DFT results

| Crystal | Space group | System | Theory | Remark | Binding energy (positive if they attract) [eV] |
|---|---|---|---|---|---|
| Cu | Fm-3m | Mo-C pair (Mo on Cu's site and interstitial C), 108-site supercell, 4.09 Å apart, sharing 1 host neighbour, C beside 6 Cu | r2SCAN | not checked against measurements | 0.033 |